compound & space group & theory & remark & energy of mixing from RuSe2 and OsSe2 in the Pa-3 structure [meV/atom] \\
\hline
rhombohedral OsRu₃Se₈ & R3̄, #148 & LDA & doubtful: it includes the strain energy of another functional's geometry & -0.944 \\